Within PBEsol, Sr2TlTaO6 [C2/m] is found to have a bulk modulus of 141 GPa. Within SevenNet-0 (machine-learned potential), Mg6Zn2N [P4/mmm] is found to have a bulk modulus of 48 GPa. Within PET-OMat-S (machine-learned potential), Hf2NiAg [Fm-3m] is found to have a bulk modulus of 130 GPa. Within HSE06+D3(BJ), LuH2Br [R-3m] is found to have a bulk modulus of 47 GPa. Cu2CrGaO4 [C2/m] was studied in PBEsol, where its bulk modulus equals 169 GPa. Within PBEsol, LaYOs2Ge2Si4 [Amm2] is found to have a bulk modulus of 128 GPa. Within PBEsol, In2GaAl3N6 [P3m1] is found to have a bulk modulus of 171 GPa. Zr6In3CAs2 [Cm] was studied in PBEsol, where its bulk modulus equals 100 GPa. Within HSE06, Ca4CdCuO6 [C2/m] is found to have a bulk modulus of 110 GPa. HfPd6Cd [P4/mmm] was studied in PBEsol, where its bulk modulus equals 180 GPa. HfTeH2 [R3m] was studied in r2SCAN, where its bulk modulus equals 97 GPa. ordered Ba0.5Sr0.5Ga2O4 [P-31m] was studied in PBEsol, where its bulk modulus equals 99 GPa.